Calculated properties

MS-B86bl predicts that Si2Ge3C (Imm2) has a density of states within about 0.2 eV of the Fermi level of 0.025 states/eV per atom.